DFT results

Calculations on Na4WO2N2 (space group P-1) with DFT-r2SCAN yield a V_zz(W) of 9.89 ×10²¹ V/m² and a η_Q(W) of 0.44.
Calculations on La5Zn2In5 (space group C2/m) with DFT-r2SCAN yield a V_zz(Zn) of 3.75 ×10²¹ V/m², a η_Q(Zn) of 0.44, a size of the Zn NMR quadrupolar coupling C_Q of 11.1 MHz and a highest NQR transition frequency for Zn of 3.20 MHz.
With r2SCAN+rVV10, we obtain for Ba2IBrF2 (space group #99) a V_zz(I) of -0.041 ×10²¹ V/m², a η_Q(I) of 0.00, a size of the I NMR quadrupolar coupling C_Q of 0.688 MHz, a highest NQR transition frequency for I of 0.206 MHz, a V_zz(Br) of -2.77 ×10²¹ V/m² and a η_Q(Br) of 0.00.
Calculations on LaIBr2 (space group #63) with r2SCAN+rVV10 yield a V_zz(La) of 6.14 ×10²¹ V/m², a η_Q(La) of 0.95, a size of the La NMR quadrupolar coupling C_Q of 30.6 MHz, a highest NQR transition frequency for La of 5.92 MHz, a V_zz(I) of -24.2 ×10²¹ V/m² and a η_Q(I) of 0.38.
Calculations on C10H10Br4I2N2O2U (space group P-1) with r2SCAN+rVV10 yield a V_zz(O) of 0.177 ×10²¹ V/m², a η_Q(O) of 0.57, a size of the O NMR quadrupolar coupling C_Q of 0.109 MHz, a highest NQR transition frequency for O of 0.031 MHz, a V_zz(I) of 119 ×10²¹ V/m² and a η_Q(I) of 0.20.
Calculations on AgS2Cl (space group #12) with r2SCAN+rVV10 yield a V_zz(Cl) of 8.26 ×10²¹ V/m², a η_Q(Cl) of 0.47, a size of the Cl NMR quadrupolar coupling C_Q of 16.3 MHz and a highest NQR transition frequency for Cl of 8.45 MHz.
With DFT-r2SCAN, we obtain for Mg4In10Ga (space group I4/m) a V_zz(Mg) of 0.77 ×10²¹ V/m², a η_Q(Mg) of 0.61, a size of the Mg NMR quadrupolar coupling C_Q of 3.72 MHz, a highest NQR transition frequency for Mg of 1.05 MHz, a V_zz(Ga) of 0.17 ×10²¹ V/m² and a η_Q(Ga) of 0.00.
With r2SCAN+rVV10, we obtain for Ba2ZnSbSe5 (space group #36) a V_zz(Zn) of 6.29 ×10²¹ V/m², a η_Q(Zn) of 0.37, a size of the Zn NMR quadrupolar coupling C_Q of 18.5 MHz, a highest NQR transition frequency for Zn of 5.42 MHz, a V_zz(Sb) of -8.03 ×10²¹ V/m² and a η_Q(Sb) of 0.41.